| formula | system | theory | remark | ΔEB(Ga 1s, initial state) with respect to the pristine-film Ga average [eV] | ΔEB(Ga 1s, initial state) with respect to the same site in the defect-free cell [eV] |
|---|---|---|---|---|---|
| a-In–Ga–Zn–O with cation ratio In:Ga:Zn = 4:2:3 | Ga atom (bonded to 4 O; 3.29 Å from the defect) at an O vacancy with one H 2.2 Å away (charge -1; as H on metal; the missing O was bonded to 2 In and 2 Ga; the metals nearest to the vacant site are In at 1.5 Å, Zn at 1.7 Å, In at 2.3 Å, Ga at 2.8 Å and Ga at 3.7 Å) | DFT (r2SCAN) | not checked against measurements; a learned potential made the glass; metals trap two of the electrons, and in HSE06 such forms are almost never as stable as charge +1; without the cell's charged background, about 0.2 eV higher per unit of positive charge; with the core hole its sign may differ | -0.27 | -0.06 |